Within HSE06, Hg₃Zn₂S₅ in Imm2 is found to have a calculated bandgap energy of 1.26 eV.
Within PBEsol, Sn₃As₂S₆ in P-3 is found to have a calculated bandgap energy of 0.00 eV.
Within PBEsol, InGa3N3Sb in P3m1 is found to have a calculated bandgap energy of 0.00 eV.
Within HSE06, Au₃CuCl₄ in I-42m (in the Ag₃CuCl₄ lattice) is found to have a calculated bandgap energy of 0.95 eV.
Within LDA, WFe₃Si₂ in P4/mmm ([100] axis strained by +1.5%, remaining dimensions unchanged) is found to have a calculated bandgap energy of 0.00 eV.
La₂InGa in P4/mmm was studied in SCAN+rVV10, where its calculated bandgap energy equals 0.00 eV.
Ba₂CaPbSe₄ in P2/m was studied in optPBE-vdW, where its calculated bandgap energy equals 2.14 eV.
Within MS1, In₂GaAlSb₂P₂ in P1 is found to have a calculated bandgap energy of 0.96 eV.
Ta₂NbWRu₂ in Cmmm (-1.5% axial strain in the [001] direction) was studied in r2SCAN+SOC, where its calculated bandgap energy equals 0.00 eV.
Within r2SCAN, Pb2SnS2Te in P-3m1 (at 2 GPa) is found to have a calculated bandgap energy of 0.29 eV.
Within HISS, Zr3Ti3Ge2Sb in P-62m is found to have a calculated bandgap energy of 0.00 eV.
When unstrained BaSi2 (Pnma) is measured, the band gap is 1.3 eV. Within AM05, orthorhombic BaSi₂ (+0.5% axial strain in the [001] direction) is found to have a calculated bandgap energy of 0.81 eV.
Within HSE06, Ge₄RuP₄ in P1 is found to have a calculated bandgap energy of 1.93 eV.
K4ZnSb2 in R-3m (-1% biaxial strain in the (10-10) plane) was studied in DD-RSH-CAM, where its calculated bandgap energy equals 2.00 eV.
MgCdSe₂ in P-4m2 (in the MgCdS₂ lattice) was studied in HSE06, where its calculated bandgap energy equals 2.95 eV.
C₂H₆Zn in P2₁/c (at a pressure of 1.5 GPa) was studied in BLYP+D3, where its calculated bandgap energy equals 4.47 eV.
Rb₂YScSe₂S₂ in P2/m was studied in HSE06, where its calculated bandgap energy equals 2.73 eV.
When unstrained BiSeBr (Pnma) is measured, the optical gap is 1.5 eV (light polarised E parallel to c). Within rVV10, BiSeBr in P6₃mc (+1.5% equibiaxial strain in (0001)) is found to have a calculated bandgap energy of 1.07 eV.
Ba₂LaRuO₆ in R-3 (+1% axial strain in the [11-20] direction) was studied in PBEsol+DMFT (remark: not the ground state), where its calculated bandgap energy equals 1.24 eV.
In₅N₂P₂As in R3m ((0001)-plane biaxial strain: +2.4%, cell clamped out of plane) was studied in r2SCAN, where its calculated bandgap energy equals 0.00 eV.
Within MS2, Al₂ScZn in F-43m is found to have a calculated bandgap energy of 0.00 eV.
Experimentally, CuFeS2 (chalcopyrite, I-42d) has a band gap of 0.53 eV. CuFeS2 in C2 was studied in HSE06, where its calculated bandgap energy equals 0.00 eV.
Within optB88-vdW, ScBi₃Se₂Te₄ in Pm is found to have a calculated bandgap energy of 0.69 eV.
Ba₄CaTe₅ in R-3m was studied in HSE06, where its calculated bandgap energy equals 2.25 eV.
Within r2SCAN+D3(BJ)+SOC, InAl₇N₅AsP₂ in Pm (+2% axial strain in the [010] direction) is found to have a calculated bandgap energy of 0.31 eV.
Within PBEsol, In₃Ga₂As₄Sb in R3m is found to have a calculated bandgap energy of 0.00 eV.
CaAg₃Zn₂ in Cmmm was studied in WC, where its calculated bandgap energy equals 0.00 eV.
Within HSE06, Ta5Rh2 in I4/mmm is found to have a calculated bandgap energy of 0.00 eV.
CsP₃ in I4/mcm was studied in HSE06, where its calculated bandgap energy equals 2.04 eV.
Within HISS, BaCaGa₄O₈ in Imm2 (at a pressure of 20 GPa) is found to have a calculated bandgap energy of 6.28 eV.
Within PBEsol, B2 IrGa is found to have a calculated bandgap energy of 0.00 eV.
Within PBEsol, Ba2Te2SeS in P1 (+1.2% biaxial strain in the (001) plane) is found to have a calculated bandgap energy of 0.20 eV.